zinc-blende GaAs (F-43m), O on As's site next to a vacancy of As, net spin 0 μB at charge 0 and 1 μB at charge -1 by DD-r²SCAN (remark: one charge is never the lowest (negative U); the same atoms are lower as another defect; such values missed their lab check) -> free-to-bound emission linewidth at 0 K (hole capture in charge state -1) 0.16 eV
Si–N bond cleavage by F⁻ in the silicon nitride cluster model SiF₃-N(SiH₃)₂ in aqueous solution, 4 additional explicit H₂O, etchant at 1 mol L⁻¹, associative reaction path by ωB97M-V/C-PCM//B3LYP-D4 (remark: this method missed its lab check; the change with temperature is unreliable; ωB97M-V's Si-N barriers are far below those from measured etch rates) -> log10 of the pseudo-first-order Eyring rate constant per bond in s⁻¹ at 80 °C and 1 mol/L etchant 3.8
In-Ga-Zn oxide (amorphous, 1:3:6 metal atomic ratio), In atom (with a share of the trapped electrons; neighbours O at 2.06, 2.13 and 2.15 Å; nearest metal In at 2.84 Å; 3.14 Å from the defect) at interstitial H (charge -1; as a hydroxyl; nearest metals Zn at 2.5 Å, Zn at 2.6 Å, In at 2.7 Å, In at 2.8 Å and In at 3.1 Å) by LAK ΔSCF on r²SCAN geometries (remark: not checked against measurements; a learned potential made the glass; metals trap two of the electrons, and in HSE06 such forms are almost never as stable as charge +1; without the cell's charged background, about 0.2 eV higher per unit of positive charge) -> In 3d core-level shift (CLS) from the mean In binding energy in the pristine film -0.18 eV
gaseous FeF3, name: iron trifluoride by binary-encounter-Bethe (BEB) theory on G0W0 levels//ωB97X-D3(BJ) (remark: not checked against measurements) -> Maxwellian EII rate coefficient at kT_e = 2 eV 2.1e-17 m³/s, Maxwellian EII rate coefficient at kT_e = 3 eV 3.4e-16 m³/s, Maxwellian EII rate coefficient at kT_e = 5 eV 3.8e-15 m³/s, Maxwellian EII rate coefficient at kT_e = 10 eV 2.9e-14 m³/s
α-quartz SiO2 (P3221), C on Si's site next to Zr on Si's site, charge -1, spin 1/2, about C1 symmetry, nucleus: Zr with 5 O at 1.94 to 2.13 Å, part of the defect, 3.04 Å from the atom with the most spin by r²SCAN on HSE06 geometries (remark: a lower, rearranged state exists; the isotropic part lacks core polarization; in a test radical the isotropic part was over 25% off the all-electron value) -> axial hyperfine parameter b of ⁹¹Zr (defined by A∥ = a + 2b) -2.86 MHz
bilayer of a-Al₂O₃ on top of a-InGaZn₄O₇, Ga atom (bonded to 3 O at 1.87 to 1.91 Å and 1 N at 1.90 Å; bonded to the added N; 2.6 Å into the amorphous InGaZn4O7 from the interface) at an O vacancy with added N (charge -1; 0.9 Å into the amorphous InGaZn4O7 from the interface) in a stack by PBEsol ΔSCF on HSE06 geometries (remark: atoms' shifts narrowly missed their lab check; one small model of the interface) -> Ga 2p core-electron binding energy shift (ΔCEBE), zeroed at the interior average of the amorphous InGaZn₄O₇ film without the defect -0.47 eV, Ga 2p core-level shift in the initial-state approximation, relative to the average for atoms inside the amorphous InGaZn₄O₇ in the absence of the defect -0.36 eV, total minus initial-state Ga 2p BE shift, both measured from the mean line inside the amorphous InGaZn₄O₇ with the defect absent -0.11 eV
Si2N2O (Cmc21), Al on Si's site next to P on Si's site, charge +1, spin 1/2, about C1 symmetry, nucleus: P with 1 O at 1.52 Å and 3 N at 1.64 to 1.65 Å, part of the defect, 4.05 Å from the atom with the most spin by PBEsol on HSE06 geometries -> spin-up minus spin-down electron count in the atom's Voronoi cell 0.000 electrons
germanium-silicon bond oxidation by an aqueous etchant of H₂O₂ plus HCl in the Ge(SiH₃)₂(OH)-SiH₃ cluster used to model SiGe, 3 additional explicit waters, 1 M preassociated etchant, alternative (not the lowest) path, multistep oxidation by PBE0-D3(BJ)/SMD//B3LYP-D4 (remark: this method missed its lab check; ωB97M-V's barriers for Ge and SiGe are far above those from measured etch rates) -> activation free energy at 25 °C (largest rise from the reactants or any earlier minimum) 81.5 kJ mol⁻¹
B3 aluminum arsenide, carbon substitutional on arsenic paired with an arsenic monovacancy, charge +2, Cs symmetry, local vibrational mode: the highest of 8, mainly a stretch of Al-C by DFT (r2SCAN) (remark: the structure may be metastable in r2SCAN) -> ¹²C→¹³C isotope shift of the harmonic frequency for the defect's C atom -21.9 cm⁻¹
amorphous In-Ga oxide (In:Ga = 1:5), O atom (bonded to 2 In and 2 Ga; 2.77 Å from the defect) at interstitial H (charge -1; as H on metal; nearest metals Ga at 1.6 Å, Ga at 2.1 Å, In at 2.9 Å, Ga at 3.0 Å and Ga at 3.0 Å) by LAK on r²SCAN geometries (remark: such values missed their lab check; a learned potential made the glass; usually not the lowest form at this charge) -> ¹⁷O C_Q -1.96 MHz
the reaction SiHF3* → SiHF2* + F* on Pt(111) by RPBE//rev-vdW-DF2 (remark: it probably has a faster way to split; DFT didn't follow the whole path) -> energy of the activated complex relative to the reactant in the gas phase 1.61 eV
wurtzite zinc oxide, nitrogen interstitial defect, charge 0, spin 1/2, about Cs symmetry, nucleus: N with 1 O at 1.36 Å and 2 Zn at 1.93 to 1.94 Å, part of the defect and with the most spin by r²SCAN on HSE06 geometries -> ¹⁴N NQCC -5.74 MHz, spin-up minus spin-down electron count in the atom's Voronoi cell 0.730 electrons
galena (lead sulfide) (Fm3̄m, No. 225), lithium substitutional on lead by DD-RSH-CAM (remark: this method missed its lab check) -> highest stable charge state 0.00 e, lowest value of q among the stable charge states -1 e
theta-alumina, hydrogen interstitial defect, charge -1, Cs symmetry, local vibrational mode: the 2nd highest of 3 by HSE06 at r²SCAN's lattice -> ω_harm 1788 cm⁻¹
cubic Y2O3 (Ia-3), Ca on Y's site next to N on O's site, in its lowest form at each charge by hybrid DFT (HSE06) (remark: the supercell may bias an open shell's anisotropy; not checked against measurements) -> minimum dE_f/dε over defect orientations for biaxial tensile strain in the (001) plane, q = +2, EF at the VBM -126 meV/%, (dE_f/dε_∥)_max over orientations, (001) biaxial strain, tension positive, q = +2, EF = E_VBM -14 meV/%, strain derivative of the defect formation energy for uniaxial stress along [110] (tensile strain positive), charge state +2, EF at the VBM, minimum over defect orientations -52 meV/%, max. dE_f/dε over orientations (uniaxial stress ∥ [110], tensile ε > 0, q = +2, EF = E_VBM) 31 meV/%
homogeneous gas-phase protolytic reaction between RuOClF₃ and HCl producing RuOCl₂F₂ and HF by PW6B95-D3(BJ)//ωB97X-D3(BJ) (remark: the same calculation in ωB97M-V missed its lab check on transition metals' reaction enthalpies) -> molar reaction enthalpy ΔrH at T = 298 K -43.7 kJ mol⁻¹